First-principles data

- bct Sn (I4/mmm): DFT (r2SCAN) elastic stiffness c13 49.04 GPa, elastic stiffness c33 65.86 GPa, elastic stiffness c44 9.65 GPa, polycrystalline Poisson's ratio ν (Hill average) 0.401, polycrystalline longitudinal elastic wave velocity v_l 2.991 km s⁻¹, polycrystalline transverse sound velocity 1.214 km s⁻¹; vs experimental value: Sn (I41/amd): Poisson's ratio = 0.33 (293 K, annealed), longitudinal speed of sound = 3300 m/s, or 3.3 km/s (293 K), transverse speed of sound = 1.67 km/s (298 K, rolled)
- NbGe2 (I4/mmm): DFT-PBEsol elastic stiffness c13 79.21 GPa, elastic stiffness c33 337.2 GPa, elastic stiffness c44 157.8 GPa, polycrystalline Poisson's ratio ν (Hill average) 0.184, polycrystalline longitudinal elastic wave velocity v_l 6.248 km s⁻¹, polycrystalline transverse sound velocity 3.888 km s⁻¹
- tetragonal AlGaZnSe4 (I-4): DFT-PBEsol elastic stiffness c13 33.21 GPa, elastic stiffness c33 67.54 GPa, elastic stiffness c44 36.12 GPa, polycrystalline Poisson's ratio ν (Hill average) 0.247, polycrystalline longitudinal elastic wave velocity v_l 3.993 km s⁻¹, polycrystalline transverse sound velocity 2.315 km s⁻¹
- tetragonal SrLi4Se2I2 (P4/mmm): DFT-PBEsol elastic stiffness c13 15.60 GPa, elastic stiffness c33 33.59 GPa, elastic stiffness c44 7.39 GPa, polycrystalline Poisson's ratio ν (Hill average) 0.308, polycrystalline longitudinal elastic wave velocity v_l 3.305 km s⁻¹, polycrystalline transverse sound velocity 1.740 km s⁻¹
- CsCdP3O6 (R3): DFT-PBEsol elastic stiffness c13 21.67 GPa, elastic stiffness c33 135.9 GPa, elastic stiffness c44 21.44 GPa, polycrystalline Poisson's ratio ν (Hill average) 0.286, polycrystalline longitudinal elastic wave velocity v_l 4.193 km s⁻¹, polycrystalline transverse sound velocity 2.295 km s⁻¹
- Zn2SeTe (R3m): DFT (r2SCAN) elastic stiffness c13 31.95 GPa, elastic stiffness c33 106.5 GPa, elastic stiffness c44 23.65 GPa, polycrystalline Poisson's ratio ν (Hill average) 0.292, polycrystalline longitudinal elastic wave velocity v_l 4.107 km s⁻¹, polycrystalline transverse sound velocity 2.227 km s⁻¹
- tetragonal SnHfSi2O8 (I-4m2): DFT-PBE elastic stiffness c13 138.2 GPa, elastic stiffness c33 435.9 GPa, elastic stiffness c44 91.96 GPa
- tetragonal TaAlPb2O6 (P4/mmm): DFT (r2SCAN) elastic stiffness c13 122.9 GPa, elastic stiffness c33 313.8 GPa, elastic stiffness c44 118.9 GPa, polycrystalline Poisson's ratio ν (Hill average) 0.252, polycrystalline longitudinal elastic wave velocity v_l 6.020 km s⁻¹, polycrystalline transverse sound velocity 3.466 km s⁻¹
- rhombohedral GaAlS3 (R32): DFT (LDA) elastic stiffness c13 60.67 GPa, elastic stiffness c33 176.4 GPa, elastic stiffness c44 38.11 GPa, polycrystalline Poisson's ratio ν (Hill average) 0.305, polycrystalline longitudinal elastic wave velocity v_l 6.674 km s⁻¹, polycrystalline transverse sound velocity 3.532 km s⁻¹
- ScH2F (P4/mmm): DFT-PBE elastic stiffness c13 8.89 GPa, elastic stiffness c33 261.8 GPa, elastic stiffness c44 14.01 GPa, polycrystalline Poisson's ratio ν (Hill average) 0.291, polycrystalline longitudinal elastic wave velocity v_l 7.153 km s⁻¹, polycrystalline transverse sound velocity 3.882 km s⁻¹
- tetragonal Al5Sb4As (I-4): DFT (r2SCAN) elastic stiffness c13 43.00 GPa, elastic stiffness c33 91.31 GPa, elastic stiffness c44 44.05 GPa, polycrystalline Poisson's ratio ν (Hill average) 0.255, empirical-model Hv 5.225 GPa, polycrystalline longitudinal elastic wave velocity v_l 5.047 km s⁻¹
- tetragonal Al2CuRh (P4/mmm): DFT-PBEsol elastic stiffness c13 142.6 GPa, elastic stiffness c33 203.9 GPa, elastic stiffness c44 110.9 GPa, polycrystalline Poisson's ratio ν (Hill average) 0.309, polycrystalline longitudinal elastic wave velocity v_l 6.123 km s⁻¹, polycrystalline transverse sound velocity 3.220 km s⁻¹